{"compound": "alpha-Al2O3", "space_group": "R-3c, No. 167", "system": "defect pair of O-site N and Al-site Mg, charge -1, spin 1/2, about C1 symmetry, nucleus: Al with 1 N at 1.88 Å and 5 O at 1.88 to 1.97 Å, 1.88 Å from the atom with the most spin", "method": "HSE", "remark": "the isotropic part lacks core polarization", "smallest-magnitude principal value of the ²⁷Al hyperfine tensor [MHz]": -23.4, "intermediate-magnitude principal value of the ²⁷Al hyperfine tensor [MHz]": -27.6, "principal ²⁷Al hyperfine coupling of largest magnitude [MHz]": -28.0}
{"compound": "wurtzite AlN", "space_group": "P63mc", "system": "Ir on Al's site, charge 0, spin 1, about C3v symmetry, nucleus: Al with 4 N at 1.88 to 1.91 Å, 3.21 Å from the atom with the most spin, mean of 3 alike", "method": "HSE", "remark": "the isotropic part lacks core polarization", "smallest-magnitude principal value of the ²⁷Al hyperfine tensor [MHz]": 4.97, "intermediate-magnitude principal value of the ²⁷Al hyperfine tensor [MHz]": 5.27, "principal ²⁷Al hyperfine coupling of largest magnitude [MHz]": 6.82}